Computed values

* Cu3AsTe4 (I-42m): DFT-r2SCAN density 6.08 g/cm^3, decomposition energy (negative if stable) 6 meV per atom, atomization energy per atom 3.02 eV/atom, D(EF) 0.29 per eV per atom
* La4SnI5 (C2/m, #12): r2SCAN+rVV10 density 5.47 g/cm^3, decomposition energy (negative if stable) 24 meV per atom, atomization energy per atom 4.23 eV/atom, D(EF) 0.53 per eV per atom
* Th4Ru7Sb6 (Im-3m): DFT-r2SCAN rigidity modulus 81 GPa, E-modulus 206 GPa
* ZrZnGa2 (P4/mmm), (111) surface: RPBE (remark: on (111), next to Ga, Zn and Zr) dissociative chemisorption energy of H2 with fragments on neighbouring sites at the RPBE level -0.14 eV
* ordered In0.75Ga0.25Bi (P-43m, #215), (110) face: r2SCAN+rVV10 E_surf 0.46 J m⁻²
* Ba3Bi2O (Pbam): DFT-HSE06 computed smallest direct gap 0.72 eV
* lithium triniobate (P2_1/c, #14): DFT-HSE06 magnetic moment per atom 0.00 μ_B/atom
* LaIr3Ga2 (P6/mmm, #191): DFT-r2SCAN mean atomic volume 17.7 Å^3/atom
* gallium(III) selenide (C2/c, #15): DFT-HSE06 computed Eg 2.25 eV [measured: Ga2Se3 (phase not stated): band gap 2.0 eV]
* ZrTi2N4 (Cmcm, #63): DFT-r2SCAN formation energy per atom -1.73 eV/atom
* LaAl5 (Cmcm): r2SCAN, from the Fermi surface direction-averaged plasma frequency 4.26 eV
* Ba4Cu2Sc2O9 (Pmmm, #47): DFT-r2SCAN (remark: the magnetic order is undecided) largest local moment 0.20 μ_B, saturation magnetization 0.02 T, magnitude of the spin polarization at the Fermi level 85 %, ferromagnetic stabilization energy relative to the lowest competing magnetic order 0.0 meV per magnetic atom